Formula & Method & Remark & Static dielectric constant \\
\hline
a-In$_2$O$_3$-SnO$_2$-GeO$_2$ (27.3 mol% GeO$_2$ and 24.2 mol% In$_2$O$_3$, balance SnO$_2$) & DFT-r2SCAN & a learned potential made the glass & 13.4 \\
glassy In2O3-Ga2O3-ZnO (28.2 mol% In2O3 and 24.4 mol% Ga2O3, balance ZnO) & DFT-r2SCAN & a learned potential made the glass & 14.3 \\